First-principles data

[hybrid DFT (HSE06)] MgCd2Se3 (space group C2/m), Bi substituting for Se (next to 5 Cd and 1 Mg), 1 in 18: calculated widest gap near the Fermi level = 0.244 eV, calculated gap between filled and empty levels = 0.000 eV
[MACE-MPA-0 (machine-learned potential)] ordered Sc2In0.5Al0.5 (space group P-6m2): bulk modulus = 68 GPa
[DFT (r2SCAN)] Al4Ga2AsP5 (space group P1): onset of strong absorption (10 per μm) = 3.262 eV, reflectance at 589 nm = 27.30 %, refractive index at 589 nm = 3.188, extinction coefficient at 589 nm = 0.000, refractive index at 193 nm = 1.641, extinction coefficient at 193 nm = 2.982
[DFT (PBEsol)] Cs2NbCl4I2 (space group I4/mmm), Va_I^× defect, 36-atom cell, from the pure elements: defect formation energy = 2.09 eV
[DFT (PBEsol)] intermetallic Mn6WFe (space group Amm2) (remark: doubtful): density of states within about 0.4 eV of the Fermi level = 1.365 states/eV per atom, spin polarisation near the Fermi level = 10.52 %, largest spin moment on one atom = 2.047 μB
[r2SCAN+rVV10] Sb2Se2Te (space group R3m), Ge_Te defect, 1 in 7: substitution energy = 1.52 eV
[DFT (LDA)] Ag4CuS2 (silver copper sulfide) (space group R-3m), (0001) facet, 14.2 Å film: density of states within about 0.2 eV of the Fermi level = 0.410 states/eV per atom
[hybrid DFT (HSE06)] Zr3IrCoNiAl3 (space group P3), neutral Ir-on-Al antisite, 27-atom cell, from the pure elements (remark: doubtful: it includes the strain energy of another functional's geometry): defect formation energy = 0.64 eV
[DFT (PBEsol)] double perovskite Ba2CoMoO6, substitutional vanadium impurity at the molybdenum site, 1 in 4: substitution energy = -0.22 eV
[r2SCAN+rVV10] NaMnCl3 (space group R-3) (remark: doubtful): hole mass (harmonic mean over directions) = 4.114 m_e
[GW (G0W0 from HSE06)] ordered LiSrAs0.25P0.75 (space group Pm): calculated band gap = 2.24 eV
[DFT (r2SCAN)] La2ZrTiO7 (space group Imma), neutral La-on-Zr antisite, 44-atom cell: mean outward shift of the defect site's first shell of neighbours = 0.227 Å, largest shift of a host atom = 0.274 Å
[DFT (r2SCAN)] (110)-oriented intermetallic Sr2CaMg3 surface (space group P4/mmm), 8.6 Å film: mean distance to the nearest neighbour = 3.457 Å, distance between the film's outermost nuclei = 5.945 Å, shortest distance between two atoms = 3.327 Å
[hybrid DFT (HSE06)] Au5Ag2In3 (space group C2/c) (remark: doubtful: it includes the strain energy of another functional's geometry): energy of formation = -0.12 eV per atom
[DFT (r2SCAN)] MgY3N, (10-10) film, about 8 Å thick ({211} on the underlying cubic axes): density of states within about 0.2 eV of the Fermi level = 0.838 states/eV per atom
[r2SCAN+D3(BJ)] Mg6Cd15Sb2Te19 (space group P1), far pair (remark: doubtful: it includes the strain energy of another functional's geometry): interaction energy of the pair (negative for attraction) = 0.507 eV
[DFT (PBEsol)] CoPd (space group P-3m1), (10-10) surface, 6.8 Å film: net moment = 1.04 μB per atom
[hybrid DFT (HSE06)] Sc2VO5 (scandium vanadium oxide) (space group I-4), Nb_V defect (4-fold site), 1 in 5: calculated gap between filled and empty levels = 0.497 eV, net spin moment of the cell = 5 μB, largest spin moment on one atom = 1.228 μB
[PBEsol+DMFT] Hf3NbCo2 (space group P4/mmm): calculated band gap = 0.00 eV
[SCAN+rVV10] TeSeF (space group P-1), Bi substituting for Se, 1 in 12: calculated gap between filled and empty levels = 0.000 eV
[DFT (LDA)] YInSe2 (yttrium indium selenide) (space group R3m), (11-20) facet, 8.1 Å film (remark: doubtful: it includes the strain energy of another functional's geometry): surface energy = 0.63 J/m²
[DFT (PBEsol)] YSc6N7 (yttrium scandium nitride) (space group Immm), Va_Sc^× defect (site 1 of 3), 28-atom cell: calculated widest gap near the Fermi level = 0.520 eV, calculated gap between filled and empty levels = 0.000 eV
[BEEF-vdW] Ca3Ru4Ge4 (space group I-43m), Ga substituting for Ge, 1 in 12 (remark: doubtful: it includes the strain energy of another functional's geometry): substitution energy = 0.46 eV
[r2SCAN+rVV10] In4Ga2AsSb5 (space group P3m1), Va_In^× defect (site 3 of 4), 36-atom cell: calculated gap between filled and empty levels = 0.000 eV
[DFT (r2SCAN)] (100)-oriented intermetallic WCo2Ni surface (space group I4/mmm), 9.0 Å film: work function = 4.82 eV
[hybrid DFT (HSE06)] Sn3GeO8 (space group Immm), (010) surface, 9.9 Å film: ionization potential = 8.29 eV
[DFT (PBEsol)] (010)-oriented intermetallic Cu4Al surface (space group P2_1/m), 8.3 Å film: surface energy = 1.59 J/m²
[DFT (PBEsol)] HfAuIn (space group I4/mmm), neutral In vacancy, 30-atom cell: density of states within about 0.4 eV of the Fermi level = 0.441 states/eV per atom
[PBEsol+DMFT] Sr2RhAgN (space group P4/mmm): largest lasting moment of a d shell in the paramagnet = 0.066 μB, largest instantaneous moment of a d shell = 1.153 μB, mass enhancement of the quasiparticles = 1.049
[DFT (r2SCAN)] Ca2AgInSe4 (space group I-42m): elastic constant C33 = 45.94 GPa, elastic constant C44 = 6.52 GPa, Poisson's ratio (Hill average) = 0.427, longitudinal speed of sound in a polycrystal = 3.463 km/s, transverse speed of sound in a polycrystal = 1.239 km/s, elastic Debye temperature = 132.3 K
[PET-OMAD-S (machine-learned potential)] (11-20)-oriented ordered NaNbSe1.5S0.5 surface (space group P3m1), 5.2 Å film: surface energy = 1.02 J/m²
[DFT (r2SCAN)] sodium tetrachlorogallate (space group P2_12_12_1), K_Na defect, 1 in 4: calculated widest gap near the Fermi level = 5.125 eV, calculated gap between filled and empty levels = 5.125 eV